First-principles data

Compound & Symmetry & Theory & Result \\
\hline
triclinic Ni$_2$BC & P$\bar{1}$, No. 2 & GGA-PBEsol & cell volume per atom 8.3 A^3/atom \\
orthorhombic Ga$_4$BAs$_2$Sb$_3$ & Imm2, No. 44 & SevenNet-0+D3(BJ) (machine-learned potential) & Debye characteristic temperature from elastic data 211.6 K \\